DFT results

cubic boron arsenide in F-43m, no. 216, O replacing As (OAs) / r²SCAN / distance from the O atom to its nearest neighbour, B (charge +1): 1.47 Å / displacement of the O atom from the lattice site (charge +1): 0.58 Å
monoclinic boron carbide in Cm, no. 8, interstitial O atom (O_i) / r²SCAN / distance from the O atom to its nearest neighbour, B (charge 0): 1.38 Å